{"compound": "tetragonal InLa2Ni2(100)", "space_group": "P4/mbm", "system": "7.5 Å thick film", "method": "GGA-PBEsol", "electron work function [eV]": 2.67}
{"compound": "hexagonal N2NbZr(11-20)", "space_group": "P-6m2", "system": "4.6 Å thick film", "method": "AM05", "electron work function [eV]": 3.11}
{"compound": "GeS2SnTe2", "system": "nanosheet", "method": "HSE", "remark": "doubtful: this k-mesh is coarse for a metal", "electron work function [eV]": 5.39}
{"compound": "C", "system": "nanosheet", "method": "r2SCAN+D3(BJ)", "electron work function [eV]": 4.27}
{"compound": "monoclinic Al2NiPt(100)", "space_group": "P21", "system": "14.2 Å thick film", "method": "r²SCAN", "electron work function [eV]": 4.49}
{"compound": "alpha-C2La(001)", "system": "9.8 Å thick film", "method": "GGA-PBEsol", "electron work function [eV]": 4.23}
{"compound": "orthorhombic PRu2(010)", "space_group": "Pnma", "system": "5.8 Å thick film", "method": "GGA-PBEsol", "electron work function [eV]": 4.97}
{"compound": "tetragonal CoIrRu2(100)", "space_group": "I4/mmm", "system": "5.6 Å thick film", "method": "DFT-LDA", "electron work function [eV]": 5.10}
{"compound": "W2Mo", "space_group": "P-3m1", "system": "(10-10) surface, 7.7 Å film", "method": "DFT-LDA", "electron work function [eV]": 4.66}
{"compound": "Ta", "system": "(111) film, about 10 Å thick, with Ti for the outermost Ta", "method": "GGA-PBE", "electron work function [eV]": 3.46}
{"compound": "C11b NbSi2(001)", "system": "4.1 Å thick film", "method": "DFT-LDA", "electron work function [eV]": 4.48, "experiment": "NbSi2 (P6222): work function = 4.34 eV"}
{"compound": "PbS2SeSn", "system": "nanosheet", "method": "rev-vdW-DF2", "remark": "doubtful", "electron work function [eV]": 6.54}
{"compound": "Sn", "system": "(110)-cut slab, thickness ≈ 10 Å, Si substituted for the outermost Sn", "method": "GGA-PBEsol", "electron work function [eV]": 4.82}
{"compound": "MoS4Ta", "system": "neutral Ta antisite on the Mo site in a sheet, 36 atoms per supercell", "method": "r²SCAN", "electron work function [eV]": 6.09}
{"compound": "orthorhombic CoSiV(100)", "space_group": "Pnma", "system": "6.0 Å thick film", "method": "GGA-PBE", "electron work function [eV]": 4.80}
{"compound": "RhPt", "space_group": "R-3m", "system": "(11-20) surface, 6.9 Å film", "method": "GGA-PBE", "electron work function [eV]": 4.91}
{"compound": "monoclinic MnSb4(110)", "space_group": "C2/m", "system": "7.9 Å thick film", "method": "RPBE", "electron work function [eV]": 4.29}
{"compound": "MoSi2-type Ti2Zn(001)", "space_group": "I4/mmm", "system": "5.4 Å thick film", "method": "r²SCAN", "electron work function [eV]": 4.03}
{"compound": "hexagonal Co3Ge2(11-20)", "space_group": "P-6m2", "system": "7.9 Å thick film", "method": "r2SCAN+rVV10", "remark": "doubtful", "electron work function [eV]": 4.81}
{"compound": "1T-PtSe2", "system": "nanosheet, 3 ML", "method": "DFT-LDA", "electron work function [eV]": 4.95}
{"compound": "RuAl2", "space_group": "I4/mmm", "system": "(100) surface, 15.6 Å film", "method": "RPBE", "electron work function [eV]": 3.97}
{"compound": "monoclinic BiSb(001)", "space_group": "P2/m", "system": "19.2 Å thick film", "method": "HSE", "electron work function [eV]": 4.31}
{"compound": "orthorhombic C5HfNbTa2Zr(010)", "space_group": "Imm2", "system": "4.5 Å thick film", "method": "GGA-PBEsol", "electron work function [eV]": 3.34}
{"compound": "fcc Al(111)", "system": "14.0 Å thick film", "method": "r²SCAN", "electron work function [eV]": 4.05, "experiment": "work function = 4.25 eV (single crystal, (111) face, clean surface)"}